DFT results

* neutral B atom interacting with a neutral N atom in vacuum, lowest electronic state found, positive if the N end is positive: scalar-relativistic r²SCAN μ(R = 0.6 Å) -0.01 D, μ(R = 0.7 Å) 0.32 D, μ(R = 0.8 Å) 0.33 D, μ(R = 0.9 Å) -0.10 D, μ(R = 1 Å) -0.83 D, μ(R = 1.1 Å) -1.34 D
* one Ir atom on free-standing monolayer 1H-MoS2 with a 21.8° tilt boundary of pentagons and heptagons, with S-S bonds: RPBE on r²SCAN+rVV10 geometries (remark: not checked against measurements; the path didn't fully converge; a trap on the path costs more to leave; assumes that the spin changes freely; leaving the opening costs more) through-sheet diffusion barrier from where the atom lands 0.78 eV
* the 180° domain wall on (010) in polar orthorhombic (Pca21) HfO2, with the tetragonal pattern kept and the polar layers shifted by half a cell, strained across the polar axis by +3% along a and 0% along b: r²SCAN+rVV10 (remark: not checked against measurements) theoretical bandgap energy (of a single domain, on the supercell's k-mesh) 4.99 eV, theoretical bandgap energy (with the walls, on the supercell's k-mesh) 4.92 eV, valence band edge relative to the single-domain value 0.09 eV, CBM shift with respect to the single domain 0.02 eV
* aqueous cleavage of the Ga-O bond of Ga(OH)2(H2O)-OZn(OH)(H2O)2 (a cluster model of an oxide of In, Ga, Zn or Sn, such as IGZO or ITO) by oxalic acid, 3 further explicit waters, etchant at 1 mol/L, a path on which the metal first binds the new group: PBE0-D3(BJ)/SMD//B3LYP-D4 (remark: this method missed its lab check; in ωB97M-V/SMD it lies below a neighboring minimum, so is no barrier from that side; includes the metal's uptake of water; the metal may hold too few waters; forms with a further bridge, which can be much lower, were left out) Gibbs free energy change at 25 °C from the isolated reactants to the third transition state (transfer of hydrogen) -50.1 kJ/mol
* β-Si3N4(0001) surface with 6.0 NH2 and 6.0 NH groups per nm², N atom (in C10H24N3W; bonded to C and W; one of 2 alike) of the adsorbed product of the step N-H* + W(NtBu)2(NMe2)2 → N-W(NtBu)2(NMe2)* + HNMe2, coverage 0.67 per nm²: r²SCAN ΔSCF on r²SCAN+rVV10 geometries (remark: its lab check passed, but had no case like this; the product may have lower forms) N 1s BE (vs. E_vac of the adsorbate-free surface, one-point calibration to experiment) 401.10 eV, N 1s binding energy shift relative to the substrate peak 0.68 eV, N 1s initial-state shift vs. the substrate line 1.15 eV, final-state relaxation term in BE(N 1s) − BE(substrate N 1s) -0.47 eV
* CoSi2 (1 3 2), fluorite structure, unreconstructed, terrace ending in a whole Si-Co-Si layer, vicinal to (111), lowest-energy edge termination in PBEsol at midway chemical potentials, whose least coordinated atom is Si with 5 neighbours, with 1 more Si atom per period than the crystal and its terraces would have: RPBE on rescaled PBEsol geometries (remark: not checked against measurements) WF 4.80 eV
* amorphous In-Ga-Zn oxide (In:Ga:Zn = 3:2:1), O atom (bonded to 2 In and 1 Ga; 2.69 Å from the defect) at an O vacancy (charge +2; the missing O was bonded to 2 In, 1 Ga and 1 Zn; nearest metals Zn at 2.5 Å, In at 2.8 Å, Ga at 2.8 Å, In at 3.3 Å and In at 3.5 Å): HSE06 on r²SCAN geometries (remark: such values missed their lab check; a learned potential made the glass; includes a lasting rearrangement of the glass; the sign means little, as η is near 1) ¹⁷O quadrupolar coupling constant C_Q 2.87 MHz
* hydroxylated monoclinic ZrO2(001), with 7.5 bridging OH per nm², reaction O-HfCl3* + H2O → O-HfCl2(OH)* + HCl (co-reactant's ligand exchange; following O-H* + HfCl4 → O-HfCl3* + HCl; the grafted Hf is bonded to two O and one OH of the surface), 1.07 nm² cell: HSE06-D3(BJ)//r²SCAN+rVV10 (remark: r2SCAN+rVV10 missed its lab check on barriers; a higher saddle may lie on the way; a lower path may exist; other bonds change too; the barrier may be largely the molecule's release from another site) activation barrier relative to the adsorbed state 1.04 eV, transition-state energy relative to the separated reactants -0.13 eV, E_a,rev (from an intermediate) 0.89 eV, overall energy barrier including desorption (largest rise from any state to a later one) 1.24 eV
* diamond cubic Si, Pd-H pair (Pd_Si–H_i), charge 0, spin 1/2, about C1 symmetry, nucleus: Si with 4 Si at 2.35 to 2.36 Å, 3.85 Å from the atom with the most spin: DD-PBE0 on HSE06 geometries Voronoi spin population of the atom 0.027 electrons
* reaction (Cp)* → CHCHCHCHCH* on Rh(111) precovered with 9.9 O per nm², 1.01 nm² cell: harmonic transition-state theory on optB88-vdW//rev-vdW-DF2 (remark: the same calculation in rev-vdW-DF2 missed its lab check on clean surfaces' barriers; the layer rearranges into a higher form than its reference, and a lower one may exist; the search may have missed a lower arrangement of the layer) log₁₀ of the forward rate constant k_f (s⁻¹) at 200 °C -4.9, log₁₀ of the forward rate constant k_f (s⁻¹) at 300 °C -1.8, log₁₀ of the forward rate constant k_f (s⁻¹) at 400 °C 0.4, log10 of the reverse rate coefficient in s⁻¹ at 300 °C 11.7
* Ti-doped t-Hf0.5Zr0.5O2 (P42/nmc, 6.25% Ti on cation sites), clamped to the polar phase's (001) plane at -3% biaxial strain, in its own lowest orientation, one quasi-random Hf15Zr15Ti2O64 cell: LDA (remark: the same calculation in r2SCAN+rVV10 missed its lab check) average clamped static dielectric constant 39.3, static dielectric constant ε_33 along the film normal (fixed strain, 4-fold axis along the normal) 19.2, ε_min^S (static, smallest principal value) 19.2, intermediate principal static dielectric constant (strain-clamped) 44.8, largest eigenvalue of the static dielectric tensor at fixed strain 53.9
* non-crystalline InGaZnO4 formed by cooling at 3 kelvin per picosecond, O atom (bonded to 2 In and 1 Ga; 2.57 Å from the defect) at an O vacancy holding one H (charge -1; as H on metal; the missing O was bonded to 1 In and 2 Ga; nearest metals Ga at 1.6 Å, In at 1.6 Å, Ga at 2.2 Å, In at 3.1 Å and Ga at 3.6 Å): LAK on r²SCAN geometries (remark: such values missed their lab check; a learned potential made the glass; metals trap two of the electrons, and in HSE06 such forms are almost never as stable as charge +1) ¹⁷O quadrupolar coupling constant C_Q 5.21 MHz
* Ti(HCl)(NH2)Cl3 adsorbed on N/Ti-terminated TiN(100): rev-vdW-DF2 (remark: this method missed its lab check) formation energy (reference phases: Ti(s), HCl(g), NH3(g), H2(g)) -8.24 eV
* 4H-SiC, Si-O pair (Si_C–O_i), 4H polytype, charge +2, C1 symmetry, local vibrational mode: the 5th highest of 5, shared by the defect's O and Si, in a phonon gap: r2SCAN (remark: its lab check passed, but had no case like this) harmonic wavenumber ν̃ 649 cm⁻¹, harmonic wavenumber for ²⁸Si → ³⁰Si isotopic substitution at the Si atom of the defect 645 cm⁻¹, harmonic wavenumber (³⁰Si in place of ²⁸Si at a Si 2.19 Å from the defect's Si) 647 cm-1
* neutral F atom interacting with a neutral Na atom in vacuum, lowest electronic state found, head-on collision, by centre-of-mass energy: scalar-relativistic ωB97M-V (remark: not checked against measurements) distance of closest approach at 1 eV 1.345 angstrom, distance of closest approach at 3 eV 1.292 angstrom, distance of closest approach at 10 eV 1.170 angstrom, distance of closest approach at 30 eV 0.978 angstrom, distance of closest approach at 100 eV 0.673 angstrom, distance of closest approach at 300 eV 0.4781 angstrom
* reconstructed clean β-Ga2O3(010) surface after adsorption of 15.3 HF molecules per nm², 1.37 nm² cell: r²SCAN+rVV10 (remark: a rebuilt layer, which a real surface needn't reach; from a provisional projection) average ICOHP of the intact Ga–O back bonds before surface modification (lifted surface Ga bonded to 4 added F) -6.25 eV, average ICOHP of the intact Ga–O back bonds after modification for a lifted surface Ga atom bonded to 4 added F -5.67 eV